Computed values

AuSbS₂ (Pnma, orthorhombic), pressure: 3 GPa by GGA-PBEsol -> theoretical band gap 0.6 eV
magnesium telluride (P4₂/mnm, tetragonal), uniaxial strain ∥ [100]: -0.5% by TASK -> onset of strong absorption (10 per μm) 5.329 eV, reflectance at 589 nm 11.41 %, refractive index at 589 nm 2.020, extinction coefficient at 589 nm 0.000, refractive index at 193 nm 2.867, extinction coefficient at 193 nm 1.864
Ba2SnTe3 (P-3m1) by r²SCAN -> formation energy -1.4 eV per atom
Nb₃Al₄ (Immm, orthorhombic) by rMS-RPBEl -> density of states within about 0.2 eV of the Fermi level 0.524 states/eV per atom
Na₂H₄InO₄Br (P4/nmm, tetragonal), using the Na₂H₄InO₄Cl cell parameters by DFT-LDA -> theoretical band gap 3.2 eV
Sc₂MnCuSn₄ (Amm2, orthorhombic), using the Sc₂MnCuGa₄ cell parameters by DFT-LDA -> density of states within about 0.2 eV of the Fermi level 0.451 states/eV per atom
Nb₂Mo₂CN₃ (P3m1, trigonal), pressure: 6 GPa by optB88-vdW -> density of states within about 0.2 eV of the Fermi level 0.424 states/eV per atom
Ba2SrGaO (P4/mmm) by r²SCAN -> formation energy -1.3 eV per atom
Cs₂TiClBr₅ (I4mm, tetragonal), using the Cs₂HfClBr₅ cell parameters by PET-MAD-S 1.6 (machine-learned potential) -> shear modulus (Hill average) 5.38 GPa, Young's modulus (Hill average) 13.40 GPa, elastic constant C11 16.70 GPa, elastic constant C12 3.87 GPa, elastic constant C13 5.87 GPa, elastic constant C33 14.18 GPa
YSc₂Sn₄ (Immm, orthorhombic) by r²SCAN -> lowest optical phonon at the zone centre (negative if imaginary) 19.32 cm⁻¹
SNF₃ (Pnma, orthorhombic), pressure: 2 GPa by r²SCAN -> mean electron effective mass 0.76 electron masses
MnNbS₄ (P2/m, monoclinic) by r2SCAN+D3(BJ) -> mean distance from the Mn site to its 6 nearest neighbours 2.397 Å